First-principles data

1. rhombohedral In2Ga2Te3S in R3m, no. 160: MACE-MPA-0+D3(BJ) (machine-learned potential) (remark: doubtful: the cell and its end members may not have kept one structure) energy of mixing ΔE_mix (reference states: InGaS2 and InGaTe2, both in space group R3m) 49.70 meV per atom